Simulation summary

1. a-SiO2 with a surface OH coverage of 4.1 per nm², inhibitor layer of chlorotrimethylsilane (bound by SiMe3Cl + H* → SiC3H9* + HCl), in-plane cell area 1.45 nm²: r2SCAN+rVV10 (remark: this method missed its lab check on layers' densities and losses; one patch of a glass that a learned potential made; the slab has a lower form; this layer may not form) θ_sat, until sites run out or further molecules gain over 0.5 eV less than the first 2.8 molecules per nm²
2. zinc blende Si0.5Ge0.5, interstitial W atom, alloy with ordered site occupancies, energetically preferred defect structure taken separately for each charge: r²SCAN (remark: not checked against measurements) ΔV_rel (q = +1, E_F = E_V) 7.4 Å3, V_rel (q = +1, E_F = CBM) 4.6 Å3, rate of change of the formation energy with equibiaxial tensile strain in (001), charge +1, Fermi level at the top of the valence band -51 meV/%, minimum ∂E_form/∂ε over orientations, uniaxial tension along [110] with lateral relaxation, charge state +1, Fermi level at E_v -25 meV/%, max. dE_f/dε over orientations (uniaxial stress ∥ [110], tensile ε > 0, q = +1, E_F = E_VBM) -24 meV/%
3. product complex (PC) for the ligand exchange RhCl(PF3)2(g) + Zn(C2H5)2(g) → Rh(C2H5)(PF3)2(g) + Zn(C2H5)Cl(g), singlet state: PW6B95-D3(BJ)//ωB97X-D3(BJ) (remark: not checked against measurements) relative enthalpy ΔH at 298 K (isolated reactants taken as zero) -169.4 kJ mol⁻¹
4. nickel monoaluminide (Pm-3m), freestanding (111) thin film (t = 1.07 nm), 13 atomic layers, Al-terminated on both sides, ordered F adlayer of 7.1 atoms/nm² on the top surface: PBEsol on rescaled r2SCAN geometries DOS(E_F) normalised by the number of atoms in the conductor 0.416 states/(eV atom)
5. monoclinic HfO2 (P21/c), C on O's site, on the O site with 3 Hf neighbours at a mean 2.08 Å, net spin 1 μB at charge +3 and 0 μB at charge +2: r²SCAN (remark: it has rearranged away from the named sites; one charge is never the lowest (negative U); the spin is unsure; this method missed its lab check) transition level ε(2+/3+) measured from the VBM 2.24 eV, transition level ε(2+/3+) measured down from the CBM 2.35 eV
6. niobium monophosphide (I41md), free-standing [100] nanowire (d = 0.78 nm), wire stoichiometry Nb5P5, 10 atoms in the 1D unit cell: r²SCAN (remark: this method missed its lab check on elements' work functions) work function Φ 4.18 eV
7. alpha-gallium mononitride, interstitial Au atom, minimum-energy configuration at every charge state: DD-r2SCAN (remark: not checked against measurements) transition level ε(0/+) measured from the VBM 3.42 eV, pressure coefficient of the (+1/0) charge transition level with respect to the valence band edge 7 meV/GPa, pressure coefficient of the depth of the (+1/0) charge transition level below the conduction band edge 31 meV/GPa
8. HCN adsorbed on Al/Rh-terminated RhAl(110): detailed balance with unit sticking on rev-vdW-DF2 (remark: this method missed its lab check on binding energies) log10(k_des/s⁻¹) at 200 °C 3.0, log10(k_des/s⁻¹) at 300 °C 5.4, log10(k_des/s⁻¹) at 400 °C 7.0